crystal & symmetry & theory & net magnetic moment μ [μB per atom] \\
\hline
CaNiRuB2 & C2/c & r2SCAN & 0.0 \\
tetragonal FeAl$_{4}$Si & #140 & r2SCAN & 0.0 \\
tetragonal Ca$_{2}$CdN$_{2}$ & #139 & r2SCAN+rVV10 & 0.0 \\
orthorhombic Ti$_{2}$Ga$_{3}$Al & #65 & r2SCAN & 0.0 \\